Simulation summary

With r2SCAN, we obtain for an O atom (bonded to 2 In and 1 Zn; 3.81 Å from the defect) at interstitial H (charge +1; as a hydroxyl; nearest metals Ga at 2.4 Å, In at 2.5 Å, In at 2.7 Å, In at 2.9 Å and In at 3.0 Å) in am-InGaZnO4 (remark: not checked against measurements; a learned potential made the glass; without the cell's charged background, about 0.2 eV higher per unit of positive charge; with the core hole its sign may differ) an initial-state O 1s binding-energy shift (relative to its element's mean in the defect-free film) of -0.21 eV and an initial-state O 1s binding-energy shift (relative to the same atom without the defect) of 0.32 eV.